Calculated properties

| formula | space group | functional | remark | result |
|---|---|---|---|---|
| CrAlInF6 | #5 | hybrid DFT (HSE06) | - | calculated min. direct gap 3.94 eV |
| HgK2Rb2Sb2 | #166 | hybrid DFT (HSE06) | - | calculated min. direct gap 1.57 eV; calculated band gap with SOC 1.40 eV; calculated smallest direct gap including spin–orbit coupling (SOC) 1.40 eV |
| C10H12O3 | #2 | hybrid DFT (HSE06) | - | calculated min. direct gap 4.68 eV; calculated band gap with SOC 4.58 eV |
| strontium thiocyanate | #15 | hybrid DFT (HSE06) | - | calculated min. direct gap 5.08 eV; calculated band gap with SOC 5.01 eV |
| Sn2NpLiBr8 | #10 | hybrid DFT (HSE06) | - | calculated min. direct gap 3.22 eV |
| C32H16Cl2N8Sn | #2 | r2SCAN+rVV10 | - | calculated min. direct gap 1.10 eV; calculated band gap with SOC 1.07 eV |
| BiZnSrF | #129 | hybrid DFT (HSE06) | - | calculated min. direct gap 0.46 eV; calculated band gap with SOC 0.00 eV |
| InMnTeO6 | #7 | hybrid DFT (HSE06) | - | calculated min. direct gap 2.73 eV; calculated band gap with SOC 2.28 eV |
| Cs2AgFe3F12 | P-1 | hybrid DFT (HSE06) | - | calculated min. direct gap 3.01 eV |
| calcium gallate | #33 | hybrid DFT (HSE06) | - | calculated min. direct gap 4.87 eV; calculated band gap with SOC 4.87 eV |
| Sn5BaTe6 | #12 | hybrid DFT (HSE06) | - | calculated min. direct gap 0.75 eV; calculated band gap with SOC 0.61 eV; calculated smallest direct gap including spin–orbit coupling (SOC) 0.61 eV |
| Nb4InTe8 | #44 | hybrid DFT (HSE06) | - | calculated min. direct gap 0.64 eV |
| Ga2BaSe4 | #66 | hybrid DFT (HSE06) | - | calculated min. direct gap 2.92 eV; calculated band gap with SOC 2.66 eV; calculated smallest direct gap including spin–orbit coupling (SOC) 2.90 eV |
| HgTmFrSe3 | #63 | hybrid DFT (HSE06) | 4f levels left out | calculated min. direct gap 2.25 eV; calculated band gap with SOC 2.15 eV; calculated smallest direct gap including spin–orbit coupling (SOC) 2.15 eV |
| Bi3GaBa3 | #64 | hybrid DFT (HSE06) | - | calculated min. direct gap 0.42 eV; calculated band gap with SOC 0.00 eV |
| C13H9CdN5S5 | P-1 | hybrid DFT (HSE06) | - | calculated min. direct gap 3.26 eV; calculated band gap with SOC 3.25 eV |